Simulation summary

a-Sn-Si-In-O (cation ratio Sn:Si:In = 56:30:14) was studied in r²SCAN+rVV10 (remark: a learned potential made the glass), where its harmonic heat capacity (100 K) equals 0.175 J/(g K), its harmonic heat capacity (150 K) equals 0.261 J/(g K), its harmonic heat capacity (200 K) equals 0.329 J/(g K), its harmonic heat capacity (250 K) equals 0.383 J/(g K), its harmonic heat capacity (300 K) equals 0.424 J/(g K) and its harmonic heat capacity (400 K) equals 0.481 J/(g K).
Within r²SCAN+rVV10, a-Ga-In-Sn-Zn-O (cation ratio Ga:In:Sn:Zn = 32:24:24:20) (remark: a learned potential made the glass) is found to have a harmonic heat capacity (500 K) of 0.487 J/(g K) and a harmonic heat capacity (600 K) of 0.502 J/(g K).